Calculated properties

The reaction C3H9Si* → CH3* + C2H6Si* at a full inhibitor layer of (dimethylamino)trimethylsilane (bound by SiMe3(NMe2) → SiC3H9* + C2H6N*; 1.1 per nm²) on Ru(0001), with a quarter layer of O in hcp hollows (2×2) (1.76 nm² cell) was studied in r2SCAN+rVV10, where its Bader net atomic charge of the reacting Ru at the saddle point equals -0.02 e, its Bader net atomic charge of the reacting Si at the saddle point equals 2.71 e and its Bader net atomic charge of the reacting C at the saddle point equals -0.68 e.